First-principles data

[r2SCAN] Au3Sb4Tm3 in I-43d: shear modulus = 43.2 GPa, Young's modulus = 112 GPa, Poisson ratio = 0.29, density = 11.1 g/cm³, hydrostatic bulk modulus = 90.3 GPa, universal anisotropy index = 0.00
[r2SCAN] BiCuPd6 in P4/mmm: shear modulus = 33.9 GPa, Young's modulus = 94.9 GPa, Poisson ratio = 0.40, density = 12.1 g/cm³, hydrostatic bulk modulus = 157 GPa, universal anisotropy index = 2.0
[r²SCAN+rVV10] GaTe2Y3 in Immm: shear modulus = 36.6 GPa, Young's modulus = 91.9 GPa, Poisson ratio = 0.26, density = 5.84 g/cm³, hydrostatic bulk modulus = 62.5 GPa, universal anisotropy index = 1.6
[r2SCAN] CoFe5Ga2 in Pbam: shear modulus = 70.5 GPa, Young's modulus = 185 GPa, Poisson ratio = 0.31, density = 8.21 g/cm³, hydrostatic bulk modulus = 163 GPa, universal anisotropy index = 2.4